Calculated properties

## ordered Sn$_{0.25}$Si$_{0.75}$ (Fmm2, No. 42), +1.8% shear strain between [100] and [001]
GGA-PBEsol results
strain energy: 0.940 meV atom⁻¹
shear stress component: 0.682 GPa

## V$_{2}$InO$_{4}$ (I4$_{1}$/amd, No. 141)
r2SCAN meta-GGA results
total magnetic moment per atom: 0.00 Bohr magnetons per atom

## ordered Sn$_{0.25}$Si$_{0.75}$O$_{2}$ (Immm, No. 71), -1.5% biaxial strain in the (010) plane
HSE06 hybrid DFT results
computed lowest direct bandgap: 5.939 eV

## ordered Sn$_{0.5}$Si$_{0.5}$O$_{2}$ (Pc, No. 7), +2% biaxial strain in the (001) plane
TPSS results
strain energy: 2.736 meV atom⁻¹
mean in-plane stress σ$_{∥}$ (positive = tensile): 1.583 GPa

## MnP-type PdSi (Pnma)
GGA-PBE results
N(E) within ~0.2 eV of E$_{F}$: 0.287 states/eV per atom

## ordered Si$_{0.5}$Sn$_{0.5}$ (Cm, No. 8), -2% uniaxial strain along [010]
GGA-PBEsol results
lattice constant a: 14.02 Å
lattice constant b: 4.111 Å
lattice parameter c: 6.051 Å
crystal density: 4.631 g/cc
average nearest-neighbor distance: 2.477 Å
shortest Si nearest-neighbour distance: 2.346 Å

## YBiSbO$_{4}$Br (I4/mmm, No. 139)
GGA-PBEsol results
remark: without LO-TO splitting
highest-frequency Γ mode without LO–TO splitting: 562 cm⁻¹

## RbAu$_{3}$S$_{2}$ (C2/m, No. 12)
r2SCAN meta-GGA results
heat of formation: -0.40 eV/atom